Relaxed structures from a DFT study of these cases:
- C on O's site with added H near the interface of amorphous HfO2 on amorphous In3GaZn2O8
- C on O's site near the interface of amorphous HfO2 on amorphous In3GaZn2O8

They can include metastable forms and reference structures, such as a clean host or a free molecule. Learned potentials proposed many of the starting structures, and made any amorphous part.

A periodic cell (CGa10HHf40In30O159Zn20, charge +6, net moment 1 μB), relaxed in r2SCAN:
261
Lattice="11 0 0 0 11 0 0 0 26.6804" pbc="T T T"
In 1.76 9.241 0.181
O 4.34 5.765 0.358
O 5.069 0.012 0.487
O 3.482 8.261 0.721
Ga 0.86 4.066 0.794
In 9.619 1.856 0.88
O 10.544 5.385 0.989
Zn 4.91 1.797 1.144
O 0.528 7.709 1.056
O 7.001 5.466 1.44
Zn 6.973 7.53 1.432
O 7.415 9.646 1.457
O 8.95 7.36 1.692
In 9.573 9.454 1.748
O 0.636 10.192 1.747
Zn 5.665 4.141 1.847
In 1.845 0.922 1.918
In 4.832 9.517 1.91
Zn 7.16 0.536 1.984
O 0.549 2.604 2.004
In 3.61 6.548 2.092
O 1.934 5.007 2.161
In 8.843 5.243 2.291
O 9.187 0.476 2.412
O 6.409 2.364 2.364
Ga 0.707 6.454 2.378
O 3.51 2.071 2.546
O 5.322 7.636 2.759
O 9.089 3.242 2.879
O 3.096 10.358 2.902
Zn 3.097 3.774 3.323
O 4.665 4.979 3.343
O 2.034 7.44 3.333
O 5.748 10.816 3.405
In 1.39 9.419 3.629
O 10.57 5.816 3.714
Zn 4.117 0.743 3.926
Zn 7.474 2.483 3.905
In 10.973 3.599 3.863
O 10.229 9.173 3.895
O 0.904 0.668 4.168
In 6.044 6.401 4.32
In 9.884 0.266 4.382
O 7.987 5.534 4.407
O 7.417 8.084 4.449
H 2.59 6.989 4.536
In 9.339 7.373 4.558
O 7.934 0.773 4.883
O 1.849 3.438 4.886
In 6.745 9.899 4.963
O 3.22 6.598 5.293
O 3.478 1 5.746
O 10.008 3.489 5.731
O 1.611 8.884 5.743
O 7.051 3.2 5.768
Ga 8.41 4.429 5.817
In 1.463 1.383 6.037
O 4.867 9.447 5.972
In 2.468 4.889 6.264
Ga 4.223 7.761 6.343
O 5.619 6.593 6.428
O 9.775 7.77 6.545
O 10.334 0.342 6.561
Ga 4.48 0.023 6.909
In 7.838 1.306 6.922
Zn 5.472 3.315 6.909
C 2.067 9.176 6.853
Zn 9.615 9.587 7.006
O 7.628 10.12 6.973
O 5.723 1.38 7.281
O 0.914 5.422 7.449
O 1.933 10.316 7.429
O 3.869 4.113 7.515
O 8.634 5.171 7.512
O 2.801 8.283 7.552
In 10.567 3.877 7.81
O 1.019 2.248 7.925
Ga 9.093 6.905 7.967
Zn 6.292 6.038 8.133
O 9.037 2.329 8.243
In 10.598 0.724 8.748
O 6.253 4.086 8.744
O 4.616 10.385 8.691
O 7.511 7.517 8.766
In 6.86 9.591 8.838
Zn 1.319 6.536 8.94
O 9.843 9.734 8.986
Zn 5.41 1.261 9.288
O 10.351 6.844 9.333
O 7.184 0.602 9.5
Zn 2.121 2.162 9.55
In 2.73 9.793 9.508
In 4.29 4.436 9.609
In 8.01 3.581 9.702
O 5.167 6.459 9.797
O 10.062 4.191 9.898
O 1.491 0.336 9.999
O 4.029 2.308 10.039
O 2.565 5.588 10.139
O 1.456 8.192 10.063
Ga 10.564 8.631 10.263
O 10.024 1.075 10.692
Ga 9.733 5.892 10.87
O 6.464 9.169 10.877
In 6.931 7.131 10.986
In 3.666 7.205 11.109
O 7.939 5.331 11.152
O 1.536 2.853 11.262
O 9.126 7.753 11.292
In 8.07 0.701 11.352
O 3.595 9.316 11.418
O 8.227 2.776 11.69
In 10.436 2.945 11.724
Zn 0.65 0.383 11.794
Ga 5.229 10.065 11.891
O 4.034 4.197 12.047
In 1.919 4.749 12.039
O 10.977 9.528 11.997
O 5.664 0.88 12.165
In 3.91 2.098 12.217
O 10.793 5.22 12.226
O 5.351 6.894 12.526
O 2.518 6.651 12.844
Zn 7.964 4.293 12.951
In 1.339 8.355 13.014
O 7.97 10.546 13.023
In 9.155 8.784 13.139
O 10.805 1.443 13.203
Ga 4.919 5.25 13.294
O 2.647 0.943 13.384
O 6.274 4.125 13.738
O 5.218 9.861 13.75
O 1.257 3.932 13.944
O 10.675 7.489 13.918
O 7.745 7.563 13.977
Zn 5.93 8.017 14.103
Hf 6.457 0.42 14.394
O 9.217 4.466 14.392
Hf 10.958 5.551 14.426
Zn 3.363 10.427 14.439
Hf 1.233 2.035 14.684
O 2.389 8.702 14.746
Zn 9.914 0.636 14.875
O 5.163 1.898 15.014
O 4.293 5.37 15.028
O 0.637 10.874 15.334
O 8.181 0.332 15.437
Zn 8.277 6.723 15.598
Hf 3.223 7.056 15.636
O 10.537 2.391 15.694
Hf 5.833 3.899 15.765
O 1.488 5.99 15.801
O 5 8.024 15.751
O 2.501 2.362 16.208
O 9.972 5.902 16.241
O 5.917 10.799 16.237
O 7.478 2.727 16.28
O 3.161 10.713 16.345
O 6.952 5.434 16.378
Hf 9.251 3.8 16.456
Hf 1.397 9.732 16.797
Hf 4.371 1.218 16.905
O 7.702 7.961 17.049
O 4.694 3.39 17.317
Hf 5.885 8.959 17.317
Hf 7.834 0.894 17.383
O 2.608 7.882 17.395
O 10.863 8.261 17.389
O 0.15 4.12 17.573
Hf 0.608 6.34 17.678
O 9.567 10.687 17.666
Hf 2.03 3.305 17.912
O 9.252 2.101 18.223
O 8.637 4.632 18.199
O 5.987 1.295 18.342
Hf 7.109 6.023 18.372
Hf 9.107 8.807 18.363
O 5.365 7.407 18.478
O 1.332 10.688 18.522
O 4.553 9.944 18.573
O 7.299 10.057 18.559
O 3.385 1.891 18.687
O 2.192 5.185 18.681
O 0.904 2.154 19.125
Hf 10.512 0.575 19.28
O 6.001 4.824 19.348
Hf 5.267 3.016 19.474
Hf 10.072 3.69 19.456
O 10.699 5.876 19.505
O 8.39 7.191 19.489
Hf 3.656 8.186 19.46
O 1.539 7.74 19.794
O 10.052 9.501 20.018
Hf 2.539 0.704 20.147
Hf 5.943 10.755 20.098
O 6.848 2.437 20.523
O 9.838 1.964 20.707
O 8.727 4.521 20.728
Hf 1.569 5.794 20.654
O 3.664 6.567 20.656
O 4.544 1.073 20.76
O 2.758 9.74 20.779
O 0.665 0.211 21.032
O 0.502 4.008 21.044
O 5.128 9.075 20.959
O 4.317 3.709 21.157
Hf 9.326 6.356 21.164
Hf 0.744 9.086 21.227
O 7.398 10.712 21.408
O 2.321 1.967 21.747
O 0.137 6.972 21.898
Hf 7.519 3.494 22.002
Hf 0.332 2.169 22.102
O 8.048 7.618 22.083
Hf 4.433 5.51 22.233
O 6.446 5.218 22.387
O 2.295 5.627 22.54
Hf 3.93 9.157 22.633
Hf 4.177 2.191 22.676
Hf 8.251 9.53 22.651
O 1.999 8.549 22.841
O 10.26 9.412 22.798
O 4.181 0.068 23.135
O 8.884 5.38 23.103
O 6.225 2.385 23.284
O 8.94 2.625 23.284
O 4.835 7.381 23.304
O 4.087 4.075 23.647
O 0.665 0.686 23.731
O 0.47 3.274 23.839
Hf 7.275 6.598 23.786
Hf 1.378 6.848 23.824
O 7.313 8.646 24.256
O 8.645 10.911 24.259
O 3.284 1.911 24.625
Hf 9.752 4.214 24.551
Hf 7.567 1.694 24.659
Hf 10.547 10.271 24.675
O 6.155 0.192 24.902
O 10.959 5.909 24.932
O 3.736 9.208 24.88
O 5.781 5.795 25.014
O 2.829 6.27 25.067
Hf 4.146 0.137 25.248
O 0.588 8.501 25.216
Hf 1.21 1.924 25.269
O 8.09 3.474 25.548
O 8.431 6.244 25.531
Hf 3.865 4.329 25.612
Hf 4.503 7.382 25.586
Hf 7.3 9.868 26.015
O 10.844 0.622 26.177
O 10.646 3.165 26.236
O 9.314 9.134 26.221
Zn 6.957 4.856 26.255
Hf 10.087 7.134 26.347
O 2.208 3.504 26.377
O 2.396 0.33 26.504
O 6.052 8.304 26.539
O 7.918 0.935 26.645
O 5.254 3.296 26.651

A periodic cell (CGa10HHf40In30O159Zn20, charge +7), relaxed in r2SCAN:
261
Lattice="11 0 0 0 11 0 0 0 26.6804" pbc="T T T"
In 1.756 9.246 0.183
O 4.343 5.763 0.369
O 5.07 0.02 0.497
O 3.474 8.263 0.731
Ga 0.862 4.068 0.796
In 9.628 1.846 0.872
O 10.548 5.391 0.998
Zn 4.912 1.806 1.143
O 0.511 7.728 1.081
O 7.003 5.47 1.447
Zn 6.978 7.532 1.443
O 7.417 9.648 1.469
Zn 5.655 4.153 1.841
O 8.947 7.362 1.767
In 9.575 9.457 1.75
O 0.637 10.208 1.756
In 1.854 0.931 1.908
In 4.832 9.52 1.91
Zn 7.157 0.546 1.972
O 0.553 2.611 2.013
In 3.609 6.555 2.095
O 1.933 5.012 2.171
In 8.842 5.231 2.295
O 9.185 0.484 2.414
O 6.408 2.375 2.367
Ga 0.7 6.455 2.384
O 3.512 2.077 2.553
O 5.316 7.643 2.776
O 9.094 3.242 2.91
O 3.095 10.365 2.912
Zn 3.096 3.78 3.317
O 2.03 7.443 3.345
O 4.665 4.983 3.356
O 5.747 10.825 3.409
In 1.387 9.426 3.624
O 10.577 5.809 3.729
Zn 4.117 0.749 3.928
Zn 7.47 2.482 3.907
In 10.984 3.601 3.868
O 10.229 9.193 3.91
O 0.9 0.694 4.184
In 6.046 6.398 4.32
In 9.885 0.283 4.378
O 7.985 5.534 4.415
H 2.566 7.002 4.514
In 9.333 7.379 4.526
O 7.407 8.079 4.483
O 7.935 0.772 4.886
O 1.858 3.442 4.899
In 6.745 9.903 4.954
O 3.197 6.611 5.295
O 10.016 3.484 5.74
O 1.607 8.905 5.743
O 3.49 1.012 5.757
O 7.058 3.197 5.779
Ga 8.419 4.427 5.815
In 1.474 1.386 6.045
O 4.872 9.453 5.975
In 2.481 4.9 6.261
Ga 4.217 7.77 6.325
O 5.598 6.585 6.429
O 9.768 7.763 6.528
O 10.323 0.342 6.572
C 2.073 9.197 6.848
Ga 4.492 0.027 6.913
In 7.847 1.305 6.921
Zn 5.477 3.311 6.913
Zn 9.623 9.579 6.989
O 7.63 10.122 6.973
O 5.734 1.381 7.292
O 0.922 5.409 7.449
O 1.942 10.338 7.425
O 3.873 4.109 7.514
O 8.634 5.166 7.515
O 2.809 8.305 7.544
In 10.57 3.873 7.811
O 1.021 2.241 7.928
Ga 9.092 6.904 7.955
Zn 6.284 6.045 8.13
O 9.037 2.33 8.245
In 10.597 0.717 8.748
O 6.253 4.088 8.748
O 4.62 10.392 8.694
O 7.511 7.515 8.758
In 6.896 9.593 8.841
Zn 1.315 6.532 8.932
O 9.832 9.727 8.98
Zn 5.413 1.254 9.303
O 10.348 6.844 9.324
O 7.192 0.601 9.501
In 2.734 9.795 9.496
Zn 2.121 2.154 9.558
In 4.291 4.431 9.611
In 8.017 3.593 9.692
O 5.164 6.456 9.792
O 10.065 4.192 9.892
O 1.49 0.329 9.997
O 4.031 2.309 10.043
O 1.458 8.192 10.032
O 2.567 5.581 10.122
Ga 10.569 8.629 10.256
O 10.028 1.075 10.689
Ga 9.731 5.894 10.863
O 6.468 9.163 10.862
In 6.927 7.128 10.988
O 7.938 5.333 11.139
In 3.656 7.202 11.097
O 1.524 2.858 11.25
O 9.125 7.755 11.282
In 8.077 0.707 11.353
O 3.61 9.309 11.388
O 8.224 2.781 11.674
In 10.434 2.946 11.731
Zn 0.655 0.382 11.798
Ga 5.235 10.058 11.881
O 4.03 4.2 12.038
In 1.912 4.748 12.029
O 10.987 9.519 11.987
O 5.667 0.875 12.133
In 3.936 2.106 12.24
O 10.785 5.218 12.218
O 5.34 6.898 12.513
O 2.494 6.657 12.803
Zn 7.961 4.293 12.948
In 1.324 8.354 13.043
O 7.964 10.537 13.009
In 9.147 8.779 13.132
O 10.799 1.438 13.199
Ga 4.916 5.257 13.291
O 2.65 0.939 13.362
O 6.264 4.116 13.714
O 5.218 9.864 13.737
O 1.254 3.927 13.932
O 10.656 7.486 13.919
O 7.735 7.546 13.954
Zn 5.926 8.018 14.1
Hf 6.461 0.418 14.397
O 9.221 4.445 14.378
Hf 10.953 5.544 14.423
Zn 3.365 10.431 14.442
Hf 1.232 2.03 14.682
O 2.411 8.691 14.741
Zn 9.924 0.619 14.897
O 5.151 1.891 14.985
O 4.293 5.373 15.021
O 0.651 10.858 15.316
O 8.186 0.307 15.432
Zn 8.268 6.725 15.592
O 10.541 2.382 15.693
Hf 3.23 7.057 15.661
O 5.006 8.029 15.746
Hf 5.835 3.892 15.753
O 1.484 6 15.79
O 2.499 2.364 16.202
O 9.962 5.892 16.23
O 5.915 10.803 16.233
O 7.475 2.707 16.255
O 3.159 10.713 16.343
O 6.956 5.422 16.367
Hf 9.242 3.789 16.456
Hf 1.398 9.728 16.809
Hf 4.37 1.219 16.905
O 7.702 7.957 17.043
O 4.706 3.38 17.304
Hf 5.886 8.959 17.321
Hf 7.834 0.884 17.381
O 2.611 7.897 17.402
O 10.863 8.253 17.387
O 0.142 4.117 17.567
Hf 0.593 6.326 17.674
O 9.572 10.683 17.662
Hf 2.021 3.301 17.911
O 9.246 2.099 18.215
O 8.632 4.626 18.194
O 5.989 1.292 18.341
Hf 7.106 6.02 18.368
Hf 9.109 8.803 18.363
O 5.363 7.404 18.472
O 1.332 10.689 18.523
O 4.555 9.945 18.573
O 7.301 10.055 18.556
O 3.384 1.893 18.684
O 2.184 5.185 18.669
O 0.898 2.152 19.122
Hf 10.508 0.573 19.283
O 5.998 4.822 19.344
Hf 5.269 3.013 19.473
Hf 10.066 3.688 19.458
O 10.695 5.876 19.503
O 8.385 7.188 19.487
Hf 3.658 8.188 19.469
O 1.542 7.742 19.802
O 10.054 9.498 20.016
Hf 2.539 0.705 20.149
Hf 5.943 10.755 20.1
O 6.848 2.434 20.524
O 9.834 1.964 20.705
O 8.725 4.523 20.731
Hf 1.568 5.795 20.652
O 3.665 6.558 20.65
O 4.543 1.072 20.76
O 2.757 9.743 20.785
O 0.663 0.213 21.032
O 0.5 4.007 21.041
O 5.124 9.072 20.96
O 4.322 3.707 21.159
Hf 9.323 6.358 21.167
Hf 0.744 9.086 21.23
O 7.397 10.709 21.41
O 2.32 1.967 21.749
O 0.137 6.97 21.899
Hf 7.518 3.491 22.003
Hf 0.331 2.17 22.1
O 8.044 7.618 22.088
Hf 4.435 5.508 22.23
O 6.447 5.217 22.393
O 2.296 5.626 22.539
Hf 3.929 9.158 22.638
Hf 4.177 2.192 22.677
Hf 8.246 9.529 22.658
O 1.998 8.55 22.848
O 10.256 9.41 22.801
O 4.184 0.069 23.14
O 8.886 5.383 23.111
O 6.226 2.382 23.287
O 8.941 2.624 23.286
O 4.831 7.38 23.308
O 4.088 4.076 23.648
O 0.665 0.683 23.733
O 0.472 3.273 23.841
Hf 7.276 6.596 23.791
Hf 1.382 6.845 23.823
O 7.309 8.643 24.266
O 8.645 10.906 24.269
O 3.284 1.912 24.63
Hf 9.754 4.211 24.551
Hf 7.568 1.694 24.661
Hf 10.549 10.269 24.673
O 6.157 0.19 24.911
O 10.961 5.909 24.938
O 3.737 9.209 24.888
O 5.782 5.799 25.023
O 2.83 6.268 25.076
O 0.586 8.497 25.225
Hf 4.149 0.139 25.25
Hf 1.214 1.925 25.267
O 8.432 6.251 25.547
O 8.095 3.472 25.554
Hf 3.865 4.332 25.612
Hf 4.504 7.383 25.588
Hf 7.3 9.864 26.02
O 10.849 0.619 26.179
O 10.651 3.167 26.242
O 9.313 9.127 26.236
Zn 6.961 4.856 26.258
Hf 10.095 7.13 26.347
O 2.212 3.501 26.387
O 2.4 0.331 26.51
O 6.044 8.309 26.56
O 7.919 0.933 26.652
O 5.258 3.301 26.653

A periodic cell (CGa10HHf40In30O159Zn20, charge +7), relaxed in HSE06:
261
Lattice="11 0 0 0 11 0 0 0 26.6804" pbc="T T T"
O 5.255 3.346 0.005
In 1.725 9.278 0.24
O 4.356 5.806 0.348
O 5.048 0.039 0.529
Ga 0.855 4.098 0.805
O 3.429 8.276 0.75
In 9.651 1.832 0.898
O 10.537 5.45 0.987
Zn 4.935 1.832 1.158
O 0.392 7.817 1.158
O 7.037 5.497 1.43
Zn 6.976 7.576 1.54
O 7.491 9.648 1.464
In 9.612 9.45 1.791
O 0.65 10.277 1.797
In 1.883 0.979 1.897
Zn 5.713 4.165 1.872
In 4.776 9.534 1.918
Zn 7.182 0.53 2.001
O 0.59 2.661 2.046
O 1.942 5.105 2.139
In 3.635 6.558 2.083
O 8.889 7.395 2.176
In 8.837 5.237 2.332
O 9.211 0.499 2.446
O 6.416 2.372 2.39
Ga 0.65 6.48 2.392
O 3.515 2.119 2.56
O 5.288 7.669 2.8
O 9.106 3.256 2.911
O 3.07 10.415 2.939
Zn 3.084 3.828 3.314
O 4.672 5.008 3.338
O 1.992 7.532 3.33
O 5.743 10.799 3.382
In 1.353 9.549 3.695
O 10.597 5.787 3.752
Zn 4.155 0.785 3.914
Zn 7.475 2.489 3.933
In 10.971 3.619 3.9
O 10.228 9.254 3.957
H 2.362 7.155 4.242
O 0.858 0.763 4.291
In 9.851 0.311 4.44
O 7.944 5.527 4.431
In 6.006 6.412 4.372
In 9.26 7.417 4.449
O 7.323 8.073 4.6
O 7.877 0.75 4.887
O 1.868 3.515 4.911
In 6.684 9.905 4.977
O 3.159 6.646 5.258
O 9.998 3.48 5.747
O 1.579 8.948 5.746
O 3.57 1.078 5.752
O 7.059 3.188 5.793
Ga 8.402 4.432 5.829
In 1.601 1.553 6.024
O 4.801 9.477 5.956
In 2.506 4.999 6.266
Ga 4.145 7.784 6.285
O 5.535 6.605 6.455
O 9.694 7.734 6.486
O 10.083 0.331 6.626
C 2.052 9.257 6.841
Ga 4.501 0.035 6.929
In 7.87 1.266 6.931
Zn 5.476 3.288 6.933
Zn 9.504 9.528 7.011
O 7.517 10.101 7.004
O 5.754 1.372 7.331
O 1.938 10.403 7.391
O 3.848 4.088 7.505
O 8.632 5.147 7.528
O 0.934 5.356 7.482
O 2.768 8.369 7.535
In 10.551 3.855 7.814
O 0.994 2.211 7.909
Ga 9.076 6.887 7.944
Zn 6.246 6.067 8.135
O 9.004 2.338 8.269
In 10.581 0.687 8.72
O 4.592 10.392 8.703
O 6.237 4.101 8.766
O 7.5 7.505 8.769
In 6.835 9.571 8.868
Zn 1.293 6.503 8.953
O 9.85 9.705 8.982
Zn 5.412 1.246 9.32
O 10.327 6.829 9.321
In 2.712 9.779 9.488
O 7.17 0.549 9.553
Zn 2.105 2.13 9.559
In 4.27 4.428 9.587
In 8.008 3.608 9.686
O 5.145 6.446 9.812
O 10.053 4.189 9.892
O 1.478 0.311 9.988
O 4.022 2.317 10.046
O 1.447 8.182 10.02
O 2.574 5.574 10.139
Ga 10.566 8.604 10.252
O 10.025 1.062 10.666
Ga 9.721 5.881 10.867
O 6.447 9.121 10.88
In 6.907 7.097 10.979
O 7.932 5.325 11.149
In 3.652 7.194 11.113
O 1.508 2.869 11.231
O 9.122 7.735 11.281
In 8.092 0.706 11.358
O 3.615 9.293 11.362
O 8.235 2.774 11.659
In 10.437 2.93 11.695
Zn 0.611 0.348 11.776
Ga 5.227 10.044 11.885
In 1.909 4.737 12.029
O 10.988 9.481 12.001
O 5.646 0.859 12.148
O 4.013 4.18 12.073
In 3.938 2.1 12.225
O 10.78 5.198 12.217
O 5.333 6.868 12.524
O 2.471 6.655 12.785
Zn 7.957 4.263 12.956
O 7.978 10.535 13.006
In 1.3 8.324 13.08
In 9.131 8.755 13.113
O 10.821 1.446 13.186
Ga 4.904 5.235 13.31
O 2.684 0.963 13.386
O 6.263 4.113 13.74
O 5.218 9.853 13.739
O 1.27 3.933 13.933
O 10.632 7.464 13.922
O 7.735 7.575 13.992
Zn 5.913 8 14.098
Hf 6.467 0.399 14.401
O 9.214 4.45 14.394
Hf 10.951 5.523 14.416
Zn 3.367 10.428 14.453
Hf 1.252 2.032 14.671
O 2.411 8.682 14.749
Zn 9.94 0.643 14.905
O 5.191 1.881 15.02
O 4.304 5.38 15.044
O 0.666 10.87 15.335
O 8.193 0.339 15.432
Zn 8.274 6.725 15.607
O 10.561 2.403 15.684
Hf 3.24 7.06 15.691
Hf 5.853 3.894 15.774
O 1.485 6.012 15.787
O 5.015 8.026 15.763
O 2.508 2.36 16.208
O 9.976 5.88 16.235
O 5.936 10.79 16.245
O 7.489 2.721 16.297
O 6.971 5.421 16.395
O 3.175 10.712 16.358
Hf 9.257 3.788 16.472
Hf 1.415 9.733 16.822
Hf 4.389 1.22 16.911
O 7.719 7.948 17.079
O 4.717 3.369 17.315
Hf 5.903 8.952 17.332
Hf 7.846 0.885 17.387
O 2.625 7.91 17.417
O 10.873 8.249 17.405
O 0.152 4.112 17.582
Hf 0.58 6.308 17.658
O 9.576 10.684 17.68
Hf 2.034 3.295 17.911
O 9.27 2.096 18.224
O 8.662 4.635 18.214
O 6.002 1.286 18.354
Hf 7.128 6.019 18.389
Hf 9.123 8.806 18.385
O 5.384 7.403 18.49
O 1.344 10.695 18.536
O 4.58 9.934 18.592
O 7.313 10.055 18.568
O 3.4 1.899 18.694
O 2.185 5.186 18.658
O 0.919 2.155 19.136
Hf 10.526 0.578 19.29
O 6.02 4.808 19.343
Hf 5.287 3.004 19.485
Hf 10.085 3.688 19.471
O 10.721 5.882 19.519
O 8.41 7.189 19.512
Hf 3.686 8.188 19.491
O 1.58 7.754 19.838
O 10.08 9.51 20.027
Hf 5.954 10.75 20.106
Hf 2.554 0.713 20.157
O 6.864 2.429 20.54
Hf 1.593 5.801 20.64
O 3.688 6.537 20.646
O 9.86 1.967 20.715
O 4.557 1.071 20.767
O 8.75 4.521 20.754
O 2.774 9.757 20.803
O 0.683 0.224 21.041
O 0.519 4.01 21.049
O 5.131 9.069 20.975
O 4.361 3.702 21.182
Hf 9.354 6.355 21.176
Hf 0.766 9.096 21.238
O 7.402 10.686 21.424
O 2.343 1.972 21.761
O 0.167 6.977 21.906
Hf 7.525 3.492 22.013
Hf 0.358 2.175 22.1
O 8.086 7.62 22.112
Hf 4.456 5.51 22.24
O 6.472 5.229 22.403
O 2.323 5.623 22.531
Hf 4.198 2.197 22.693
Hf 3.946 9.18 22.652
Hf 8.26 9.53 22.68
O 10.272 9.415 22.823
O 2.017 8.569 22.861
O 8.909 5.383 23.128
O 4.215 0.086 23.163
O 6.246 2.381 23.305
O 8.946 2.629 23.302
O 4.825 7.391 23.31
O 0.678 0.688 23.75
O 4.116 4.082 23.668
Hf 7.311 6.599 23.795
Hf 1.428 6.851 23.797
O 0.475 3.263 23.857
O 7.318 8.64 24.284
O 8.662 10.9 24.293
Hf 9.762 4.201 24.554
Hf 7.582 1.696 24.681
O 3.292 1.916 24.65
Hf 10.57 10.277 24.683
O 0.004 5.911 24.906
O 3.77 9.225 24.891
O 6.177 0.195 24.954
O 5.819 5.837 25.024
O 2.86 6.28 25.067
Hf 4.167 0.146 25.271
Hf 1.229 1.936 25.277
O 0.62 8.499 25.253
O 8.097 3.487 25.546
Hf 3.867 4.358 25.625
O 8.484 6.279 25.558
Hf 4.532 7.405 25.586
Hf 7.334 9.857 26.043
O 10.863 0.629 26.187
O 10.65 3.177 26.275
Zn 6.97 4.87 26.262
Hf 10.165 7.127 26.279
O 9.341 9.097 26.259
O 2.205 3.53 26.391
O 2.4 0.334 26.524
O 6.037 8.341 26.612
O 7.947 0.943 26.666
